## TiRu5Al4 (P4/mmm), at 10 GPa
DFT-r2SCAN results
D(E) averaged from about 0.2 eV below to about 0.2 eV above E$_{F}$: 0.681 states/eV per atom